DFT results

| crystal | symmetry | system | method | remark | result |
|---|---|---|---|---|---|
| molybdenite (MoS2) | P6_3/mmc | complex of an interstitial H atom and Re at the Mo position, 2H polytype, at the measured lattice, charge 0, Cs symmetry, local vibrational mode: the highest of 3, mainly a stretch of S-H | r²SCAN | - | Δω_harm (H→D at the defect) -618.0 cm^-1; H/D wavenumber ratio in the harmonic approximation on deuteration of the defect 1.396; harmonic frequency shift Δω for ³⁴S substituting for one ³²S at a distance of 1.39 Å from the defect's hydrogen -1.6 cm^-1 |
| ZrSiO4 | I41/amd | F on O's site next to interstitial H, charge 0, C1 symmetry, local vibrational mode: the 3rd highest of 4, in a phonon gap | r²SCAN | its lab check passed, but had no case like this | Δω_harm (H→D at the defect) -11.1 cm^-1; H/D wavenumber ratio in the harmonic approximation on deuteration of the defect 1.013 |
| α-quartz GeO2 | - | complex of P at the Ge position and N at the O position, charge 0, C1 symmetry, local vibrational mode: the highest of 7, shared by the defect's P and N | r²SCAN | its lab check passed, but had no case like this | change in harmonic vibrational frequency on ¹⁵N labelling of the ¹⁴N atom of the defect -31.9 cm^-1 |
| wurtzite AlN | P63mc | B on Al's site next to O on N's site, charge -1, C1 but nearly Cs symmetry, local vibrational mode: the only one, in a phonon gap | r²SCAN | its lab check passed, but had no case like this | ¹¹B→¹⁰B isotope shift of the harmonic frequency for the defect's B atom 4.0 cm^-1 |
| 4H-SiC | - | complex of a Si antisite on the C site and Mg at the Si position, 4H polytype, charge +4, Cs symmetry, local vibrational mode: the 2nd highest of 2 found about its light atoms, mostly of atoms other than the defect's Si, in a phonon gap | r²SCAN | its lab check passed, but had no case like this; further local modes may be missing | isotopic shift Δν in the harmonic approximation (³⁰Si relative to ²⁸Si at the Si atom of the defect) -0.5 cm^-1 |
| wurtzite GaN | P63mc | Be on Ga's site next to interstitial F, charge 0, C1 symmetry, local vibrational mode: the highest of 5 | r²SCAN | may lie within the host's longitudinal optical band | change in harmonic vibrational frequency upon ¹⁵N labeling of one ¹⁴N located 1.80 Å from the Be of the defect -11.3 cm^-1 |
| cubic Y2O3 | - | complex of Si at the Y position and F at the O position, charge +2, C1 symmetry, local vibrational mode: the highest of 4, mainly a stretch of O-Si | r²SCAN | its lab check passed, but had no case like this | isotopic shift Δν in the harmonic approximation (³⁰Si relative to ²⁸Si at the Si atom of the defect) -10.8 cm^-1; Δω_harm (¹⁶O → ¹⁸O at an O site 1.68 Å from the defect Si) -22.9 cm^-1 |
| B1 MgO | - | complex of an interstitial H atom and Ti at the Mg position, charge 0, C3v symmetry, local vibrational mode: the highest of 2, mainly a stretch of Ti-H | r²SCAN | - | Δω_harm (H→D at the defect) -586.0 cm^-1; H/D wavenumber ratio in the harmonic approximation on deuteration of the defect 1.399 |